{"formula": "hafnium zirconium iron selenide (Hf3Zr3FeSe2)", "sg": "No. 157", "case": "2 + 2 superlattice", "xc": "HSE12", "density of states within about 0.4 eV of the Fermi energy [states/eV per atom]": 0.351}
{"formula": "zirconium platinum silicide (ZrPtSi2)", "sg": "No. 63", "xc": "GGA-PBEsol", "density of states within about 0.4 eV of the Fermi energy [states/eV per atom]": 0.249}
{"formula": "ordered Sr0.5Ca0.5Pd2Al", "sg": "No. 25", "case": "1 + 1 superlattice", "xc": "GGA-PBEsol", "density of states within about 0.4 eV of the Fermi energy [states/eV per atom]": 0.381}
{"formula": "cadmium zinc bismuth antimonide (CdZn2BiSb)", "sg": "No. 156", "case": "1 + 1 superlattice", "xc": "GGA-PBEsol", "density of states within about 0.4 eV of the Fermi energy [states/eV per atom]": 0.321}
{"formula": "ordered TiI2.5Br0.5", "sg": "No. 38", "xc": "rev-vdW-DF2+SOC", "density of states within about 0.4 eV of the Fermi energy [states/eV per atom]": 0.907}
{"formula": "Mo2RuPtSi2", "sg": "Pmc21", "case": "1 + 1 superlattice", "xc": "r²SCAN", "density of states within about 0.4 eV of the Fermi energy [states/eV per atom]": 0.700}
{"formula": "intermetallic NbFe2Pt", "sg": "No. 123", "xc": "WC", "density of states within about 0.4 eV of the Fermi energy [states/eV per atom]": 0.891, "spin polarization P close to the Fermi level [%]": -47.23, "largest local magnetic moment (spin contribution) [μB]": 1.633}
{"formula": "PdIr2CoSi2Ge2", "sg": "No. 1", "case": "2 + 2 superlattice", "xc": "r²SCAN", "density of states within about 0.4 eV of the Fermi energy [states/eV per atom]": 0.272}
{"formula": "intermetallic Mg5Y", "sg": "No. 65", "xc": "GGA-PBEsol", "density of states within about 0.4 eV of the Fermi energy [states/eV per atom]": 0.625}
{"formula": "intermetallic ScCu2Al3", "sg": "No. 191", "xc": "r²SCAN-L", "density of states within about 0.4 eV of the Fermi energy [states/eV per atom]": 0.298}
{"formula": "intermetallic TaPt3", "sg": "No. 187", "xc": "DFT-LDA", "density of states within about 0.4 eV of the Fermi energy [states/eV per atom]": 0.702}
{"formula": "vanadium iridium silicide (VIr2Si3)", "sg": "No. 160", "xc": "vdW-DF-cx", "density of states within about 0.4 eV of the Fermi energy [states/eV per atom]": 0.405}
{"formula": "ordered Ga0.5Al0.25In0.25O", "sg": "No. 166", "case": "1 + 1 superlattice", "xc": "DFT-LDA", "density of states within about 0.4 eV of the Fermi energy [states/eV per atom]": 0.078}
{"formula": "intermetallic V2RuPt", "sg": "No. 47", "case": "4 + 4 superlattice", "xc": "vdW-DF-cx", "density of states within about 0.4 eV of the Fermi energy [states/eV per atom]": 1.137}
{"formula": "HfTiSeTe3", "sg": "Pm", "xc": "DFT-LDA", "density of states within about 0.4 eV of the Fermi energy [states/eV per atom]": 0.433}
{"formula": "zirconium nickel germanide (ZrNi2Ge2)", "sg": "No. 139", "xc": "revTPSS", "density of states within about 0.4 eV of the Fermi energy [states/eV per atom]": 0.645}